Simulation summary

CsCd4Fe5S12 in P1 / DFT-r2SCAN / calculated band gap: 1.2 eV
V<sub>2</sub>O<sub>3</sub> in Fddd, orthorhombic / DFT-r2SCAN / calculated band gap: 0.3 eV [observed: V2O3 (phase not stated): band gap 0.6 eV (approximate, insulating phase below about 150 K)]
BaC2 in Cmce / DFT-HSE06 / calculated band gap: 2.9 eV
NiIr<sub>2</sub>O<sub>5</sub> in Cc, monoclinic / r²SCAN+U (remark: without spin-orbit coupling) / calculated band gap: 0.1 eV
RaTl<sub>2</sub>GePo<sub>4</sub> in P-42<sub>1</sub>c, tetragonal / DFT-HSE06 / calculated band gap: 0.5 eV
CrV<sub>2</sub>CN<sub>2</sub> in P3m1, trigonal / DFT-r2SCAN / calculated band gap: 0.0 eV
Te2SO7 in Pmn21 / an optimally tuned hybrid with spin-orbit coupling / calculated band gap: 5.6 eV
Cs3AgO in P63/mmc / DFT-HSE06 / calculated band gap: 2.2 eV
Na<sub>4</sub>CdO<sub>3</sub> in I-4m2, tetragonal / GW (G0W0@HSE06) / calculated band gap: 3.7 eV
CaTiO<sub>3</sub> in R-3, rhombohedral / B3LYP / calculated band gap: 5.7 eV [observed: CaTiO3 (Pnma): band gap 3.4 eV (n-type)]
SiCO<sub>4</sub> in C2, monoclinic / r²SCAN+rVV10 / calculated band gap: 6.2 eV
La<sub>3</sub>SbO<sub>3</sub> in C2/m, monoclinic / r²SCANh / calculated band gap: 1.4 eV
YCrNbO<sub>7</sub> in P-1, triclinic / r²SCAN+rVV10 / calculated band gap: 2.4 eV
Cr<sub>2</sub>IrSe<sub>5</sub> in P-1, triclinic / r²SCAN+rVV10 / calculated band gap: 0.0 eV
KTlHfTiTe<sub>4</sub> in P2/m, monoclinic / DFT-r2SCAN / calculated band gap: 0.0 eV
Ba4Sb2S in I-42d / DD-RSH-CAM with spin-orbit coupling / calculated band gap: 1.4 eV